First-principles data

triclinic Zn2SnSiSbAs3 (P1) by PBEsol (remark: doubtful: the gap is so narrow that the bands may be inverted) -> CBM effective mass 0.03 mₑ
cubic Sr6SnS8 (Fm-3m) by r2SCAN -> CBM effective mass 0.39 mₑ
tetragonal YScNb2O8 (I-4) by HLE17 -> CBM effective mass 4.83 mₑ
orthorhombic GaAl2P2Sb (Imm2) by LDA -> CBM effective mass 0.17 mₑ
CuHg2AlSe4 (I-4) by HSE06 -> CBM effective mass 0.08 mₑ
rhombohedral KSrSCl (R3m) by LDA -> CBM effective mass 0.37 mₑ
Hf2Sn2Se5S3 (Cm) by r2SCAN+D3(BJ) (remark: doubtful) -> CBM effective mass 0.53 mₑ
monoclinic NaIn2GaCl4 (P2/m) by r2SCAN -> CBM effective mass 0.39 mₑ